DFT results

At the r2SCAN level, Ag substituting for Ti in TiCr2 (Fd-3m) (12.5% Ag) shows a D(E) averaged from about 0.4 eV below to about 0.4 eV above EF of 0.823 states/eV per atom.

At the r2SCAN level, the neutral point defect V_Al (site 3 of 7) in Al₇P₃As₃Sb (Imm2) (supercell size: 28 atoms, reference: pure elements) (remark: doubtful: the cell, or its vacuum, may be too small for this result) shows a formation enthalpy of 3.99 eV.

At the HISS level, the neutral point defect Yᵢ in Mg₃Y₃PdAuCu (P3) (27-atom simulation cell) (remark: doubtful: a label or description may not fit the structure that was computed) shows a D(E) averaged from about 0.4 eV below to about 0.4 eV above EF of 0.532 states/eV per atom.

According to HSE06, the (110) surface of MnCo3B2 (Fmm2) (5.4 Å film) (remark: doubtful: it includes the strain energy of another functional's geometry) has a surface energy of 2.14 J m⁻².